DFT results

- MoSTe, 2D form: PBE (remark: doubtful) conduction band minimum below the vacuum level 4.8 eV
- rhombohedral GeBiSbSe4 in R3m, 2D form, 1L: rev-vdW-DF2 (remark: doubtful) conduction band minimum below the vacuum level 5.8 eV
- rhombohedral ordered Mg0.2Cd0.4Zn0.4Te in R3m, (11-20) facet, d_slab = 8.9 Å: PBEsol conduction band minimum below the vacuum level 3.6 eV
- tetragonal Mg3SSe2 in I-4m2, (100) facet, d_slab = 6.2 Å: r2SCAN conduction band minimum below the vacuum level 2.9 eV
- hexagonal MoSeTe in P63mc, 2D form, 1L: PBE (remark: doubtful) conduction band minimum below the vacuum level 4.1 eV
- tetragonal Bi2O2S in I4/mmm, (100) facet, d_slab = 3.8 Å: PBEsol conduction band minimum below the vacuum level 3.4 eV
- 4H-ZnSe, (10-10) facet, d_slab = 10.4 Å: PBEsol conduction band minimum below the vacuum level 4.1 eV [measured: ZnSe (F-43m): electron affinity 4.09 eV (300 K)]
- monoclinic ordered Ga0.4Al0.6P0.4As0.6 in Cm, (010) facet, d_slab = 4.0 Å: PBEsol conduction band minimum below the vacuum level 3.8 eV
- Ga2TeSe in R3m, sheet, 2 layers: r2SCAN+D3(BJ) (remark: doubtful) conduction band minimum below the vacuum level 4.4 eV
- alpha-quartz GeO2, (0001) facet, d_slab = 11.3 Å: LDA conduction band minimum below the vacuum level 5.5 eV
- chalcopyrite CuGaSe2 in I-42d, (110) surface, 4.0 Å film: PBE conduction band minimum below the vacuum level 3.4 eV [measured: CuGaSe2 (I-42d): electron affinity 4 eV]
- orthorhombic HfSnO4 in Cmmm, (010) facet, d_slab = 10.3 Å: PBE conduction band minimum below the vacuum level 5.7 eV
- trigonal ordered Ga0.75Al0.25As in P3m1, (11-20) facet, d_slab = 8.0 Å: HSE06@PBE conduction band minimum below the vacuum level 3.5 eV
- β-Si3N4, (0001) facet, d_slab = 5.8 Å: RPBE conduction band minimum below the vacuum level 3.7 eV [measured: Si3N4 (amorphous): electron affinity 2.1 eV]
- monoclinic ordered Sn0.5Ge0.5Se0.5Te0.5 in P21/m, 2D form, number of layers: 4: HSE06@PBE conduction band minimum below the vacuum level 3.8 eV
- brookite TiO2 in Pbca, (010) facet, d_slab = 9.3 Å: HSE06 conduction band minimum below the vacuum level 4.8 eV [measured: TiO2 (phase not stated): electron affinity 4.2 eV (approximate, solar cell photoanode)]
- Ge in P43212, (001) surface, 5.4 Å film, hydrogen-capped: HSE06 conduction band minimum below the vacuum level 3.1 eV
- hexagonal TiSiC2 in P63mc, (11-20) facet, d_slab = 4.8 Å: PBE conduction band minimum below the vacuum level 4.1 eV
- trigonal Sr2CaF6 in P-3m1, (11-20) facet, d_slab = 7.9 Å: LDA conduction band minimum below the vacuum level 1.1 eV
- θ-Al2O3 in C2/m, (100) surface, 5.8 Å film: optB88-vdW (remark: doubtful) conduction band minimum below the vacuum level 6.0 eV [measured: Al2O3 (amorphous): electron affinity 3 eV]
- orthorhombic TiVO4 in Pmn21, (010) facet, d_slab = 3.7 Å: HSE06+D3(BJ)-ATM (remark: doubtful: the step to a band edge, which was taken from another method's bands, may not hold here) conduction band minimum below the vacuum level 4.2 eV
- cubic diamond (C), (111) facet, 6.2 Å layer with hydrogen surface passivation: PBEsol conduction band minimum below the vacuum level 0.9 eV
- β-Ge3N4 in P63/m, (0001) facet, d_slab = 7.8 Å: PBE conduction band minimum below the vacuum level 5.2 eV
- NaI, (110)-oriented film, thickness: approx. 11 Å: PBEsol+D3(BJ) conduction band minimum below the vacuum level 2.0 eV
- hexagonal Lu2O3, (0001) facet, d_slab = 11.4 Å: HSE06@PBE conduction band minimum below the vacuum level 2.4 eV [measured: Lu2O3 (Ia-3): electron affinity 2 eV]
- WMoSe3Te, sheet: PBE (remark: doubtful) conduction band minimum below the vacuum level 3.9 eV
- rhombohedral ordered Mg0.5Hg0.5Se0.5Te0.5 in R3m, (11-20) facet, d_slab = 4.4 Å: r2SCAN conduction band minimum below the vacuum level 3.6 eV
- monoclinic ordered ZrSe1.5S0.5 in Cm, 2D form, 1L: LDA conduction band minimum below the vacuum level 5.5 eV
- trigonal ordered InAs0.5Sb0.5 in P3m1, (11-20) facet, d_slab = 4.4 Å: RPBE conduction band minimum below the vacuum level 3.4 eV
- orthorhombic ordered PbS0.6Se0.4 in Imm2, (100) facet, d_slab = 4.3 Å: PBE conduction band minimum below the vacuum level 3.1 eV
- monoclinic Ga2Ge2O7 in C2/c, (001) facet, d_slab = 13.9 Å: PBE conduction band minimum below the vacuum level 4.7 eV
- trigonal AgCuCl2 in P3m1, (11-20) facet, d_slab = 3.9 Å: PBE conduction band minimum below the vacuum level 3.7 eV